First-principles data

CdTe (F-43m) with Cu on 6.25% of the Cd sites (9.0×10²⁰ cm⁻³), periodic array of neutral dopants, at the undoped r2SCAN+rVV10 lattice, no spin-orbit coupling | HSE06 on r2SCAN geometries (remark: not checked against measurements) | doped-to-undoped band velocity ratio at the Fermi surface, corrected for supercell band folding: 1 | Bloch spectral weight of the unfolded band at the Fermi level EF: 78 % | proportion of the band's wavefunction weight on Cu sites at E = EF: 11 % | site-projected band weight at the Fermi surface (replaced atom, before doping): 1.0 %
reaction Ru(C2H5)Cp(CO)2* + O* → Ru(CH3CH)Cp(CO)2* + OH* on Ru(10-15) precovered with 5.9 O per nm², surface cell area 1.69 nm² | harmonic transition-state theory on RPBE//rev-vdW-DF2 (remark: the layer rearranges into a higher form than its reference, and a lower one may exist; the search may have missed a lower arrangement of the layer; may be too fast, as any rise to the separated fragments isn't counted) | log10 of the forward rate constant in s⁻¹ at 200 °C, per site at unit coverages: -2.2 | log10 of the forward rate constant in s⁻¹ at 300 °C, per site at unit coverages: 0.4 | log10 of the forward rate constant in s⁻¹ at 400 °C, per site at unit coverages: 2.3